Simulation summary

crystal & symmetry & system & method & remark & result \\
\hline
Al7GaN8 & Cm, no. 8 & interstitial iron, ordered alloy & DD-RSH-CAM & - & d_NN(Fe–N) at q = +3 1.93 Å; d_NN(Fe–N) at q = +2 2.04 Å; d_NN(Fe–N) at q = +1 2.08 Å; d_NN(Fe–N) at q = 0 2.06 Å; d_NN(Fe–N) at q = -2 1.96 Å \\
Ti-doped m-ZrO2 (P21/c), 6.25 cat% Ti & - & epitaxial constraint: polar phase (001), biaxial strain +2%, orientation of lowest energy for this phase, 1 SQS, Zr30Ti2O64 & r2SCAN meta-GGA & not checked against measurements & shortest pseudocubic lattice parameter 5.143 Å; median of the three pseudocubic lattice parameters 5.154 Å; largest of the three pseudocubic cell lengths 5.394 Å \\
amorphous InGaZnO4 quenched at 3 K/ps & - & H atom (neighbours Zn at 1.69 Å (which has 4 O), Ga at 2.10 Å (4 O); nearest O at 2.20 and 2.25 Å) with the most spin in its sphere at interstitial H (charge 0; as H on metal; nearest metals Zn at 1.7 Å, Ga at 2.1 Å, Zn at 2.8 Å, Ga at 3.2 Å and In at 3.4 Å) & HSE06 on r2SCAN geometries & a learned potential made the glass; this form is never the stable one in HSE06 & A_iso(¹H) 965 MHz; smallest-magnitude principal value of the ¹H hyperfine tensor 962 MHz; principal ¹H hyperfine coupling constant of intermediate magnitude 966 MHz; ¹H hyperfine interaction along the principal axis of strongest coupling 969 MHz \\
H2S on the bare GaSb(110) surface & - & adsorbed as the whole molecule, 0.63 per square nanometre & ωB97M-V//r2SCAN+rVV10 & the same calculation in r2SCAN+rVV10 missed its lab check & ΔE_ads (negative means binding) -0.72 eV \\
bare Ru(0001) slab & - & tricarbonyl(2,3-dimethylbutadiene)ruthenium adsorbed on a full inhibitor layer of acetic acid (bound by AcOH → C2H3O2* + ½ H2; 7.6 per nm²), cell footprint 1.57 nm², gas pressure set to 10 Pa & transition-state theory on rev-vdW-DF2//r2SCAN+rVV10 & not checked against measurements; with estimated vibrations & log10 of the equilibrium fractional coverage by the intact molecule at 250 °C, ignoring reactions -11.9 \\
N2H4 adsorbed on Mo(110) precovered with 1.1 PhEt per nm² & - & 1.75 nm² cell, PhEt: ethylbenzene & optB88-vdW//rev-vdW-DF2 & the same calculation in rev-vdW-DF2 missed its lab check on clean surfaces; the clean surface's cell may differ in width & E_ads − E_ads(clean surface), positive if weaker 0.18 eV \\
diamond cubic elemental silicon & Fd-3m, no. 227 & interstitial rhenium, charge -1, spin 1, about Td symmetry, nucleus: Re with 10 Si at 2.46 to 2.71 Å, part of the defect and with the most spin & r2SCAN on HSE06 geometries & transition-metal guests' couplings missed their lab check; sensitive to the k-mesh; the orbital term is left out, and may be large & axial ¹⁸⁷Re hyperfine coupling b (A∥ = a + 2b) 0.00 MHz \\
non-crystalline Al2O3 with 7.2 surface OH groups per square nanometer & - & Mo(CO)6 adsorbed on a full inhibitor layer of methanesulfonic acid (bound by MeSO3H + OH* → CH3SO3* + H2O; 3.6 per nm²), 1.11 nm² surface unit cell & transition-state theory on HSE06-D3(BJ)//r2SCAN+rVV10 & not checked against measurements; one patch of a glass that a learned potential made; the slab has a lower form; with estimated vibrations & Arrhenius parameter E_a of molecular desorption at 250 °C 0.44 eV; log10(k_des/s⁻¹) for molecular desorption at 150 °C 11.2; log10(k_des/s⁻¹) for molecular desorption at 250 °C 12.2; log10(k_des/s⁻¹) for molecular desorption at 350 °C 12.9 \\
Hf0.5Zr0.5O2:Co (3.12 cat%) in the monoclinic P21/c phase with compensating V_O on 1.56% of sites & - & unstressed, disorder represented by a single Zr16Hf15CoO63 quasirandom cell & HSE06 hybrid DFT & not checked against measurements & shortest pseudocubic lattice parameter 5.142 Å; median of the three pseudocubic lattice parameters 5.178 Å; largest of the three pseudocubic cell lengths 5.311 Å \\
gaseous LaBr3 & - & name: lanthanum tribromide & ωB97M-V//ωB97X-D3(BJ) & - & vertical ionization energy 10.49 eV \\
CdTe (cadmium(II) telluride) & F-43m, no. 216 & screw-oriented perfect dislocation, Burgers vector 1/2⟨110⟩, line along ⟨110⟩, core structure: shuffle set, in the middle of a six-membered ring, dipole array with cores 23 Å apart & r2SCAN meta-GGA & the same calculation in HSE06 missed its lab check & highest occupied level relative to the bulk VBM (bulk band gap 1.17 eV) 0.12 eV; lowest unoccupied state above the bulk valence band maximum, for a bulk band gap of 1.17 eV 1.07 eV \\
an isolated pair of neutral Cu and In atoms & - & lowest electronic state found, relative to the separate atoms & scalar-relativistic MP2 & not checked against measurements & interaction energy at a separation of 0.8 Å 399.4 eV; interaction energy at a separation of 0.9 Å 252.3 eV; interaction energy at a separation of 1.2 Å 63.16 eV; interaction energy at a separation of 1.3 Å 39.50 eV; interaction energy at a separation of 1.4 Å 24.67 eV; interaction energy at a separation of 1.5 Å 15.24 eV \\